Ti3Ni5P4 (Pm); DFT-r2SCAN; mean Bader basin volume (Ti): 9.3 Å³; mean Bader basin volume (Ni): 10.9 Å³; mean Bader basin volume (P): 15.4 Å³
Y5Rh2In (I4/mcm); DFT-r2SCAN; mean Bader basin volume (Y): 19.1 Å³; mean Bader basin volume (Rh): 32.1 Å³; mean Bader basin volume (In): 44.6 Å³
Rb4GeSiS6 (Cm); r²SCAN+rVV10; mean Bader basin volume (Rb): 28.7 Å³; mean Bader basin volume (Ge): 13.3 Å³; mean Bader basin volume (Si): 6.0 Å³; mean Bader basin volume (S): 36.6 Å³
CrSbPoO6 (P-31c); r²SCAN+U; mean Bader basin volume (Cr): 7.7 Å³; mean Bader basin volume (Sb): 8.9 Å³; mean Bader basin volume (Po): 15.7 Å³; mean Bader basin volume (O): 13.1 Å³
Hf5Zn (P4/mmm); DFT-r2SCAN; mean Bader basin volume (Hf): 21.2 Å³; mean Bader basin volume (Zn): 20.0 Å³
Cr2RhC (R3m); DFT-r2SCAN; mean Bader basin volume (Cr): 9.0 Å³; mean Bader basin volume (Rh): 16.7 Å³; mean Bader basin volume (C): 9.2 Å³
Fe2Ni3Pt2 (C2/m); DFT-r2SCAN; mean Bader basin volume (Fe): 10.1 Å³; mean Bader basin volume (Ni): 10.8 Å³; mean Bader basin volume (Pt): 17.5 Å³
BaMg2Ag2 (I4/mmm); DFT-r2SCAN; mean Bader basin volume (Ba): 29.3 Å³; mean Bader basin volume (Mg): 10.8 Å³; mean Bader basin volume (Ag): 41.0 Å³
Y7Ge3N2 (Cmmm); DFT-r2SCAN; mean Bader basin volume (Y): 16.8 Å³; mean Bader basin volume (Ge): 37.2 Å³; mean Bader basin volume (N): 14.6 Å³
Li2ZnGe (F-43m); DFT-r2SCAN; mean Bader basin volume (Li): 3.5 Å³; mean Bader basin volume (Zn): 19.3 Å³; mean Bader basin volume (Ge): 30.4 Å³
NaLiHfO3 (C2/c); DFT-r2SCAN; mean Bader basin volume (Na): 7.3 Å³; mean Bader basin volume (Li): 3.3 Å³; mean Bader basin volume (Hf): 10.1 Å³; mean Bader basin volume (O): 15.4 Å³
La2Ni3PdGa2 (P3m1); DFT-r2SCAN; mean Bader basin volume (La): 22.8 Å³; mean Bader basin volume (Ni): 16.3 Å³; mean Bader basin volume (Pd): 21.4 Å³; mean Bader basin volume (Ga): 17.6 Å³
Sc2Pt3Zn2 (C2/m); DFT-r2SCAN; mean Bader basin volume (Sc): 10.1 Å³; mean Bader basin volume (Pt): 23.2 Å³; mean Bader basin volume (Zn): 14.0 Å³
La2Ir2Ge2C (C2/m); DFT-r2SCAN; mean Bader basin volume (La): 21.7 Å³; mean Bader basin volume (Ir): 21.5 Å³; mean Bader basin volume (Ge): 20.2 Å³; mean Bader basin volume (C): 11.6 Å³
PdPtF6 (P2_1/c); DFT-r2SCAN; mean Bader basin volume (Pd): 14.7 Å³; mean Bader basin volume (Pt): 12.3 Å³; mean Bader basin volume (F): 13.4 Å³
SrAuAl2 (Cmcm); DFT-r2SCAN; mean Bader basin volume (Sr): 20.3 Å³; mean Bader basin volume (Au): 37.9 Å³; mean Bader basin volume (Al): 16.9 Å³
Pt5Sb2 (C2/c); DFT-r2SCAN; mean Bader basin volume (Pt): 18.9 Å³; mean Bader basin volume (Sb): 17.7 Å³
La2PdCu (Amm2); DFT-r2SCAN; mean Bader basin volume (La): 25.0 Å³; mean Bader basin volume (Pd): 28.1 Å³; mean Bader basin volume (Cu): 24.0 Å³
La3ZnGa2 (P-3m1); DFT-r2SCAN; mean Bader basin volume (La): 25.1 Å³; mean Bader basin volume (Zn): 25.9 Å³; mean Bader basin volume (Ga): 29.8 Å³
Pt7Bi (Fm-3m); DFT-r2SCAN; mean Bader basin volume (Pt): 16.5 Å³; mean Bader basin volume (Bi): 15.3 Å³
Mg2Zn2Sn (Cmmm); DFT-r2SCAN; mean Bader basin volume (Mg): 7.0 Å³; mean Bader basin volume (Zn): 23.0 Å³; mean Bader basin volume (Sn): 36.7 Å³
Cs2BaI2Cl2 (I4/mmm); r²SCAN+rVV10; mean Bader basin volume (Cs): 43.9 Å³; mean Bader basin volume (Ba): 26.3 Å³; mean Bader basin volume (I): 64.7 Å³; mean Bader basin volume (Cl): 38.1 Å³
Au2Al2Sn (P63/mmc); DFT-r2SCAN; mean Bader basin volume (Au): 31.2 Å³; mean Bader basin volume (Al): 8.2 Å³; mean Bader basin volume (Sn): 20.8 Å³
Pd3In2S2 (R-3m); DFT-r2SCAN; mean Bader basin volume (Pd): 17.5 Å³; mean Bader basin volume (In): 19.3 Å³; mean Bader basin volume (S): 20.8 Å³
Nb2Rh2In (P4/mbm); DFT-r2SCAN; mean Bader basin volume (Nb): 14.1 Å³; mean Bader basin volume (Rh): 18.7 Å³; mean Bader basin volume (In): 20.1 Å³
Mg5Ag4Ge (P4/mmm); DFT-r2SCAN; mean Bader basin volume (Mg): 6.3 Å³; mean Bader basin volume (Ag): 29.8 Å³; mean Bader basin volume (Ge): 31.1 Å³
SrYNi10 (Pmmm); DFT-r2SCAN; mean Bader basin volume (Sr): 16.0 Å³; mean Bader basin volume (Y): 14.0 Å³; mean Bader basin volume (Ni): 13.4 Å³
Sr2Au5Sn2 (C2/m); DFT-r2SCAN; mean Bader basin volume (Sr): 19.5 Å³; mean Bader basin volume (Au): 28.9 Å³; mean Bader basin volume (Sn): 22.6 Å³
Rb5SrNbAs4 (Cc); r²SCAN+rVV10; mean Bader basin volume (Rb): 30.3 Å³; mean Bader basin volume (Sr): 22.9 Å³; mean Bader basin volume (Nb): 17.6 Å³; mean Bader basin volume (As): 46.8 Å³
Ba2ScAlTe5 (Cmc2_1); r²SCAN+rVV10; mean Bader basin volume (Ba): 28.2 Å³; mean Bader basin volume (Sc): 12.3 Å³; mean Bader basin volume (Al): 8.6 Å³; mean Bader basin volume (Te): 46.3 Å³
TlAuI2Br6 (P-1); r²SCAN+rVV10; mean Bader basin volume (Tl): 32.2 Å³; mean Bader basin volume (Au): 23.7 Å³; mean Bader basin volume (I): 42.1 Å³; mean Bader basin volume (Br): 35.0 Å³
Cs2K3CuSb2 (R-3m); r²SCAN+rVV10; mean Bader basin volume (Cs): 38.7 Å³; mean Bader basin volume (K): 25.1 Å³; mean Bader basin volume (Cu): 23.5 Å³; mean Bader basin volume (Sb): 62.7 Å³